Computed values

Task: estimate the PBE result for Ti substituting for Ta (8-fold site) in Ta3Ru5B2 [P4/mbm] (1 in 12).
Answer: DOS within ~0.4 eV of EF 0.225 states/eV per atom

Q: What does optB88-vdW give for a sheet of MoSSe [P3̄m1] (2 monolayers)?
A: The ionisation energy is 4.85 eV.

Task: estimate the optB88-vdW result for SiGe₂N₄(010) surface [P2₁/m] (thickness t = 7.6 Å).
Answer: ionisation energy 6.05 eV

Task: estimate the PBEsol result for cubic antiperovskite Ca₃GeO [Pm3̄m] (remark: doubtful).
Answer: G_Hill 51.79 GPa, E_Hill 122.1 GPa, elastic stiffness coefficient c11 131.3 GPa, elastic stiffness coefficient c12 29.29 GPa, elastic stiffness coefficient c44 52.31 GPa and Poisson's ratio (Voigt–Reuss–Hill average) 0.179

When undoped TiO2 (phase not stated) is measured, the band gap is 3.03 eV (0 K, direct).
Task: estimate the LDA result for N incorporated on the O sublattice (site 1 of 2) in TiO₂ (titanium dioxide) [Imma] (doped with 2.78% nitrogen and biaxially strained by +3% in the (100) plane).
Answer: theoretical maximum gap around the Fermi energy 1.114 eV and theoretical electronic gap between occupied and empty levels 0.434 eV

Q: What does PBEsol give for RhLaSi₃(100) surface [I4mm] (thickness t = 6.4 Å)?
A: The γ_surf is 1.35 J/m^2.

Task: estimate the SevenNet-0 (machine-learned potential) result for AsP₂N₅ [Cm].
Answer: V/N 10.3 Å³ per atom

Task: estimate the revPBE+D3(BJ) result for ordered InSe₀.₅S₀.₅ [P3m1].
Answer: theoretical energy gap 0.59 eV